Calculated properties

| Formula | Space group | Method | Remark | Highest zone-center phonon [cm⁻¹] |
|---|---|---|---|---|
| ordered CsSn0.5Ge0.5I3 | P4/m | PET-OMAD-S (machine-learned potential) | without LO-TO splitting | 118 |
| ordered NbAs0.25P0.75 | C2 | SevenNet-0 (machine-learned potential) | without LO-TO splitting | 333 |